Simulation summary

When a zinc dopant on an aluminum site (Zn(Al)) in Ge2SbAlTe5 (P3m1, no. 156) (1 in 4) is calculated with DFT-PBEsol, the theoretical gap between filled and empty levels is 0.000 eV.

When GaAl5As2P4 (Cm) is calculated with DFT (r2SCAN), the density of states within about 0.4 eV of the Fermi level is 0.167 states/eV per atom.

We ran rev-vdW-DF2 on α-lanthanum carbide and found that its density of states within about 0.4 eV of the Fermi level is 0.339 states/eV per atom.

When the (10-11) surface of Ca2P (R-3m) (10.6 Å film) is calculated with DFT (r2SCAN), the work function is 2.52 eV.